Calculated properties

[PBEsol on r2SCAN+rVV10 geometries] a free-standing (100) film of 8 cation layers cut from tetragonal (P42/nmc) Hf0.5Zr0.5O2, indexed on a 3.6 × 3.6 × 5.2 Å cell, Hf and Zr in alternate planes, with 3 × (O replaced by NH) on each face per 37 Å² cell (remark: not checked against measurements): polymorph energy of the bulk from which the slab was cut, measured from the monoclinic (P21/c) bulk = 106.7 meV per cation
[r2SCAN+rVV10] unsupported 8-cation-layer (101) slab cleaved from ferroelectric o-ZrO₂ (Pca21), polar axis c, with 1 × (O replaced by NH) on each face per 37 Å² cell (remark: not checked against measurements): polymorph energy of the bulk from which the slab was cut, measured from the monoclinic (P21/c) bulk = 34.8 meV per cation
[LDA on r2SCAN+rVV10 geometries] unsupported 8-cation-layer (101) slab cleaved from ferroelectric o-HfO₂ (Pca21), polar axis c, with 3 × (O replaced by NH) on each face per 36 Å² cell (remark: not checked against measurements): polymorph energy of the bulk from which the slab was cut, measured from the monoclinic (P21/c) bulk = 48.6 meV per cation